harmonic transition-state theory on r²SCAN+rVV10//rev-vdW-DF2 gives the reaction HCHO* → CH2* + O* on Ru(0001) precovered with 1.3 PhEt per nm² (1.59 nm² cell, PhEt: ethylbenzene) (remark: the same calculation in rev-vdW-DF2 missed its lab check on clean surfaces' barriers; any barrier to entering the layer is left out) a log10(reaction probability per collision from the gas) at 300 °C, site blocking by the layer ignored of 0.0. RPBE gives a Ge3≡Ge• dangling bond near the GeO2/Ge(001) interface (1.5 Å into the Ge from interface 2, total charge 0, reaction: Ge• + H2 → Ge-H + H) (remark: one path at one site in one model; not checked against measurements) a reaction energy from isolated reactants to isolated products of 1.79 eV. DD-PBE0 on HSE06 geometries predicts that the N-Nb pair (N_O–Nb_Hf) in monoclinic HfO2 (P21/c, no. 14) (charge -1, spin 1/2, on the O site with 4 Hf at a mean 2.20 Å, about C1 symmetry, nucleus: Nb with 6 O at 2.05 to 2.26 Å and 1 N at 2.12 Å, part of the defect and with the most spin) has a local spin population from Voronoi analysis of 0.753 electrons. HSE06 on r²SCAN geometries predicts that Mg on Si's site at the Si core of the Frank partial of vacancy type in SiC (P63mc) (4H polytype, Burgers vector 1/4[0001], line along ⟨11-20⟩, fault plane (0001), lowest core structure found, one defect per 12.3 Å of line) (remark: not checked against measurements) has a stable q (core site, EF − EV = Eg/2) of 0.00 e, a lowest-formation-energy charge state in the bulk crystal, EF at midgap of -2 e, a charge transition level ε(+2/+1) at the dislocation core, relative to the bulk VBM of 0.75 eV, a charge transition level ε(+1/0) at the dislocation core, relative to the bulk VBM of 0.97 eV, a charge transition level ε(0/-1) at the dislocation core, relative to the bulk VBM of 1.71 eV and a charge transition level ε(-1/-2) at the dislocation core, relative to the bulk VBM of 2.17 eV. GGA-PBEsol predicts that the band of the umbrella of CH3 bonded to Pt (the higher in wavenumber of 2 such; one mode per cell) at the reacting site after the step Pt(MeCp)Me3 → C9H15Pt* + H* (Pt(MeCp)Me3 dissociates at a C-H bond of the ring's methyl) on Ir(111) + 1/4 ML O (fcc hollows, 2×2) (1.0 nm² cell) (remark: such values missed their lab check in r2SCAN+rVV10; the product may have lower forms) has a harmonic wavenumber of 1225 cm-1. HISS predicts that Ti on Al's site in wurtzite AlN (P63mc) (net spin 0 μB at charge +1 and 1 μB at charge 0) (remark: such barriers missed their lab check, and real ones can be far lower) has an electron capture barrier from Marcus theory (initial charge state +1) of 1.02 eV, a classical hole capture barrier at charge 0 from the configuration coordinate diagram of 2.21 eV and a Marcus hole-capture barrier, q = 0 of 1.92 eV. r²SCAN+rVV10 gives the band of the Si-O stretch of OH bonded to Si (2 modes per cell) at the reacting site after the step Hf-O-H* + SiH(NMe2)3 → Hf-O-SiH(NMe2)2* + HNMe2 (earlier: HfCl4 binds at O-H and loses Cl as HCl, then H2O replaces the grafted group's Cl with OH, releasing HCl (three times)) on OH-terminated α-cristobalite SiO2(101) with 4.9 single Si-OH groups per nm² (1.6 nm² cell) (remark: such values missed their lab check in r2SCAN+rVV10; the product may have lower forms) an intensity-weighted band centre (harmonic) of 969 cm-1 and a harmonic frequency with H replaced by D of 966 cm-1. optB88-vdW//rev-vdW-DF2 gives loss of the acetylacetonate ligand from Al(acac)(CH3)* giving Al(CH3)* + acac* on Al-terminated Ni2Al3(10-11) (acac: acetylacetonate) (remark: this method puts whole depositions too far uphill) a reaction energy for separately adsorbed reactants and products of 0.29 eV. rev-vdW-DF2 predicts that one antimony atom incorporated substitutionally on the silicon sublattice of TiSi2 (C54 phase) 0.5 Å below the Si/Ti-terminated (131) surface (axes a < b < c) (remark: this method missed its lab check on pure metals) has an E_form(Sb_Si) with respect to SbH3(g) − 3/2 H2(g) and solid Si of -1.34 eV and a segregation energy relative to the equivalent site 4.6 Å below the surface (negative if this site is favored) of -0.93 eV. HSE gives a B antisite on the N site in cubic BN (charge +1, spin 1/2, about Cs symmetry, nucleus: B with 3 B at 1.60 to 1.73 Å, part of the defect and with the most spin) (remark: the ground state is unsure; the sign means little, as η is near 1) a ¹¹B nuclear quadrupole coupling eQV_zz/h of -5.77 MHz and a quadrupolar asymmetry parameter ηQ of 0.97. ωB97X-D3(BJ) gives the pre-reactive complex for the protonolysis reaction Mo(OH)Cl4 + H2O → Mo(OH)2Cl3 + HCl in the gas phase (doublet) an entropy minus the summed entropies of the isolated reactants, all at 1 bar and 298 K of -146.2 J/(mol K), a total Hirshfeld charge of the reactant 1 fragment of -0.19 e and an excess of spin-up over spin-down electrons on the first reactant's atoms of 1.00. DD-PBE0 on HSE06 geometries predicts that a Ta-for-Al substitution in α-Al2O3 (R-3c, no. 167) (charge 0, spin 1, about C3 symmetry, nucleus: Al with 6 O at 1.84 to 1.98 Å, 3.57 Å from the atom with the most spin, mean of 3 alike) (remark: the sign means little, as η is near 1) has a ²⁷Al CQ of 2.41 MHz. ωB97M-V//ωB97X-D3(BJ) gives the gas-phase dissociative electron attachment e⁻ + AsMe2(OiPr) → AsMe(OiPr)⁻ + CH3 (remark: not checked against measurements) a thermochemical threshold at 0 K of 1.92 eV. GGA-PBEsol gives the band of the antisymmetric Sn-H stretch of SnH3 bonded to Si (2 modes per cell) at the reacting site after the step SnH4(g) → SnH3* + H* (at an adatom and the nearest rest atom (bare Si and bare Si)) on clean Si(111)-2×2 with adatoms (1.5 nm² cell) (remark: not checked against measurements; the product may have lower forms) an IR intensity per cell from the dynamic dipole normal to the surface of 0.1 km/mol. RPBE on r²SCAN geometries predicts that K on Cu's site in amorphous Cu50Ta50 (mean over sites) (remark: not checked against measurements; a learned potential made the glass; only 2 sites gave a value) has a substitutional defect formation energy (bulk K and bulk Cu reservoirs) of 5.11 eV. HSE gives interstitial-type O defect near the boundary of non-crystalline HfO2 on non-crystalline InGaZnO4 (1.6 Å into the amorphous InGaZnO4 from interface 1, bonded to 1 In + 1 O + 1 Zn at charge 0, bonded to 1 Hf + 1 In + 1 Zn at charge -2) (remark: one site in one model; the glass itself may hold the carrier; includes a wider rearrangement of the stack; not converged with the cell's size; this method missed its lab check; includes rebonding) a mass-weighted distortion ΔQ (0/-2) of 25.0 amu^½ Å. rev-vdW-DF2 predicts that a single Sc_Mo defect on a site 0.7 Å under the stepped (321) surface of Mo has a vertical position of Sc above the clean surface's outermost atoms of -0.35 Å, a deviation of the scandium atom from the regular lattice position of 0.40 Å, a nearest Sc–Mo separation of 2.81 Å, an atoms-in-molecules (AIM) charge of scandium of 1.20 e and a maximum displacement of the host atoms of 0.18 Å. r²SCAN predicts that the C-C pair (C_N–C_Si) in beta-Si3N4 (in its lowest form at each charge) (remark: not checked against measurements) has a (-1/-3) defect level above the top of the valence band of 4.06 eV, a dε(-1/-3)/dP, referenced to the VBM of 21 meV/GPa and a d[EC − ε(-1/-3)]/dP of -6 meV/GPa. LDA gives the perovskite phase of BaSnO3 ((111) film at +2% biaxial strain, space group R-3c, pseudocubic axes a ≤ b ≤ c) (remark: the same calculation in r2SCAN+rVV10 missed its lab check; functionals give different space groups; r2SCAN+rVV10 missed a lab check of how strain shifts anatase's soft mode) a relative contribution of the soft mode to the lattice dielectric constant along a of 0.26 and a soft-mode fraction of the ionic dielectric constant along b of 0.26. rev-vdW-DF2 on r²SCAN+rVV10 geometries gives the reaction Te-O + HF → Te-F + H-O of one molecule with one Te-O bond in amorphous TeO2 (at one 1.89 Å bond picked for a low transition state, with the attacked Te bonded to 4 O, and the leaving O to 2 Te at an angle of 107° to the bond) (remark: barely checked against measurements; a learned potential made the glass; probably about 0.2 eV too low, to judge by coupled cluster on molecules; the highest of 3 saddles) a relative TS energy ΔETS (w.r.t. the gas-phase reactant and guest-free glass) of -0.29 eV and a ΔE‡ relative to the molecule's lowest minimum beside the bond of 0.44 eV. harmonic transition-state theory on rev-vdW-DF2 predicts that the reaction AlH2(MeCp)* → AlH(MeCp)* + H* on Al-terminated D023-ZrAl3(110) (remark: this method missed its lab check on barriers) has a log10 k_fwd (s⁻¹) at 200 °C of 9.6, a log10 k_fwd (s⁻¹) at 300 °C of 10.4, a log10 k_fwd (s⁻¹) at 400 °C of 10.9, a log10 of the reverse reaction rate per site in s⁻¹ at unit coverages and 300 °C of 11.6 and a log10 of the reactive sticking probability at 300 °C of 0.0. r²SCAN on HSE06 geometries predicts that the C-La pair (C_O–La_Zr) in ordered Hf0.5Zr0.5O2 (Pc, no. 7) (polar orthorhombic phase, Hf and Zr in alternate (001) planes, charge 0, spin 1/2, on the O site with 1 Hf and 2 Zr at a mean 2.11 Å, about C1 symmetry, nucleus: La with 7 O at 2.33 to 2.97 Å and 1 C at 2.53 Å, part of the defect, 2.53 Å from the atom with the most spin) (remark: the isotropic part lacks core polarization) has an isotropic part of the ¹³⁹La hyperfine tensor of -44.5 MHz and an anisotropic ¹³⁹La hyperfine coupling constant b (A∥ = a + 2b) of 7.78 MHz. optB88-vdW on rev-vdW-DF2 geometries predicts that an ordered monolayer of the thiol C6HF5S (R-SH → RS* + H*, R = pentafluorophenyl, H* on a surface anion) on adsorbate-free wurtzite-structure ZnO(10-10) (2.39 molecules per nm², 2 per cell) (remark: this kind of calculation missed its lab check; such changes were mostly too negative) has a vacuum level shift ΔE_vac on coating, excluding band bending of 0.26 eV. r²SCAN+rVV10 with HSE06 band edges gives a K interstitial in rhombohedral Bi2Te3 (in the growth that favours it most, with chemical potentials relative to the elements of -2.02 eV for K) (remark: a lower state may be missing; not converged with the cell's size; not checked against measurements) an energy of formation for net charge +1 with the electron chemical potential at the VBM of 0.74 eV and a defect formation energy with EF halfway between the VBM and CBM of 1.16 eV.